First-principles data

Cd2InVO6 in C2/m, -2% uniaxial strain along [001] | PBEsol | maximum first-shell In–neighbour separation r_max: 2.219 Å | mean lateral strain ε_lat: 0.784 %
GaIn4PAs4 in R3m, uniaxially strained by -1.2% along [0001] | PBEsol | average volume per atom: 26.4 Å³/atom
TiSSe, two-dimensional crystal, uniaxially strained in-plane by -1.2%, normal to a shortest lattice vector | GFN1-xTB (tight binding) | total energy per atom referenced to zero strain: 0.695 meV per atom | σ2D (uniaxial, tensile positive): -0.464 N/m
GeSi9 in I-4m2 | PET-OMAD-S (machine-learned potential) | softest optical mode frequency at q = 0 (negative if unstable): 87.87 cm^-1